Calculated properties

r2SCAN meta-GGA run on Sr3Ti2AlO9 (P-3m1), substitutional Hf on the Ti site, 1-in-6 replacement finished: a-axis length = 5.507 angstrom, cell parameter along the c axis = 6.749 angstrom, avg. dopant–NN distance (6 neighbors) = 2.041 angstrom, ΔV/V (per-atom volumes) = 1.870 %
r²SCAN+SOC run on AlB2-type ZrB2, substitutional Ag on the Zr site, 1-in-8 replacement finished: D(E) averaged from about 0.4 eV below to about 0.4 eV above E_F = 0.153 states/eV per atom
r2SCAN meta-GGA run on HgGaTeI, neutral Ga-on-Te antisite in a sheet, 36-atom cell (remark: doubtful) finished: work function φ = 5.0 eV
HSE06 hybrid DFT run on HfCoAl2, slab model of the (001) surface, thickness: approx. 13 Å, indexing: ordered cell finished: D(E) averaged from about 0.2 eV below to about 0.2 eV above E_F = 0.218 states/eV per atom
MACE-MPA-0 (machine-learned potential) run on ordered Hf0.8Zr0.2C (I4/m) finished: G_Hill = 200.0 GPa, Hill-averaged Young's modulus = 485.9 GPa, elastic constant C11 = 553.7 GPa, elastic constant C12 = 150.2 GPa, elastic constant C13 = 146.7 GPa, elastic constant C33 = 558.0 GPa
WC run on VO (P4/nmm), (100) surface, 4.2 Å film finished: D(E) averaged from about 0.2 eV below to about 0.2 eV above E_F = 1.030 states/eV per atom
r2SCAN meta-GGA run on MgScPd4Ga2 (R-3m), neutral vacant Sc site, supercell size: 32 atoms finished: D(E) averaged from about 0.4 eV below to about 0.4 eV above E_F = 0.446 states/eV per atom
HISS run on BaPt2Ga2 (P4/nmm), (1 0 0) slab, d_slab = 4.4 Å (remark: doubtful: it includes the strain energy of another functional's geometry) finished: surface formation energy = 0.7 J/m2